Crystal; Space group; System; Theory; Remark; Result
tetragonal Pb₅SSe₂Te₂; I4mm; -; HSE06; -; calculated VBM–CBM gap 0.9 eV
orthorhombic Cs₂TiSe₃; Cmcm; -; AM05; -; calculated minimum vertical band gap 0.904 eV
triclinic AuInTe₂; P1; -; HSE06; -; softest optical mode frequency at q = 0 (negative if unstable) 26.18 cm^-1
trigonal Ti₆O; P3̄1m; uniaxially strained by +3.6% along [0001]; PBEsol+DMFT; -; "max. long-lived d moment (PM state) 0.140 Bohr magnetons; highest instantaneous on-site magnetic moment of the d electrons 1.653 Bohr magnetons; m*/m_band 1.266"
trigonal Na₂ThP₂; P3̄m1; -; PET-OMat-S+D3(BJ) (machine-learned potential); -; cell volume per atom 24 Å3/atom
HfVB2; Amm2; -; MS-B86bl; -; cell volume per atom 11 Å3/atom
hexagonal ordered Ba₀.₅Ca₀.₅As; P6̄m2; -; PBEsol; without LO-TO splitting; top zone-centre optical mode 222 cm^-1
monoclinic SrS₃; Pc; -; LDA; -; calculated VBM–CBM gap 1.1 eV